DFT results

r2SCAN with spin-orbit coupling in second variation run on GdSI [Pmmn] finished: orbital moment of the most magnetic atom in r2SCAN = 0.017 μB